Compound	Case	Method	Remark	E_seg vs. substitutional solute in bulk Cu (E_seg < 0: segregation favored) [eV]
Cu(In) Σ11 (332)/[1-10] symmetric tilt grain boundary, fcc Cu host with In at the boundary	substituting for Cu 1.1 Å from the boundary plane, one solute atom per 1.20 nm²	DFT (r2SCAN)	this method missed its lab check	-0.41